DFT results

* Ti-doped polar orthorhombic ZrO2 (Pca2₁) with Ti on 12.5% of cation sites, one Zr28Ti4O64 quasi-random supercell as a single-domain (001) film, equibiaxial strain of +2%, Voigt axes set with 1 on the long axis and 3 on the polarization vector counted from the fluorite structure: GGA-PBEsol (remark: not checked against measurements) elastic constant C44 69 GPa, elastic constant C55 17 GPa, elastic constant C66 76 GPa
* polar orthorhombic (space group No. 29) HfO2 co-substituted with Gd (12.5% of cation sites) and Ti (6.25% of cation sites) plus compensating O-site vacancies (3.12% of O sites), zero stress, single Hf26Gd4Ti2O62 SQS, single domain, axis 1 ∥ long axis, axis 3 ∥ P (fluorite reference): GGA-PBEsol (remark: not checked against measurements; the polar phase is strongly distorted) elastic constant C44 74 GPa, elastic constant C55 66 GPa, elastic constant C66 87 GPa